DFT results

crystal	space group	functional	mean hole effective mass mh* [m₀]
Cd4BeS5	I-4	r²SCAN, averaged at 300 K, over all directions	1.01
Rb₈Na₁₅AgSb₈Se₃₂	I-4	r²SCAN, without spin-orbit coupling, averaged at 300 K, over all directions	6.21
Cd2ZnS3	Imm2	r²SCAN+rVV10, without spin-orbit coupling, averaged at 300 K, over all directions	0.77
pyrite-type MgSe₂	Pa-3	r²SCAN+rVV10, without spin-orbit coupling, averaged at 300 K, over all directions	0.84
aluminum monoselenide (AlSe)	R3m	r²SCAN, averaged at 300 K, over all directions	0.71
LaCoN₃	C2/m	r²SCAN+rVV10, averaged at 300 K	2.95
ordered Cd₀.₂₅Zn₀.₇₅Se	P-43m	r²SCAN, averaged at 300 K, over all directions	0.75
YAg₃Te₃	R-3	r²SCAN+rVV10, without spin-orbit coupling, averaged at 300 K, over all directions	0.43